With DFT (PBEsol), we obtain for the band of the symmetric Ru-C stretch of C bonded to O and Ru (one mode per cell) at the reacting site after the step O-H* + RuCpEt(CO)2 → O-Ru(C5H5)(CO)2* + C2H6 on SiO$_{2}$(101) (α-cristobalite, 4.9 single silanols/nm²) (simulation cell of 1.6 nm²) (remark: the product may have lower forms) a mean length of the stretching bonds of 1.861 Å.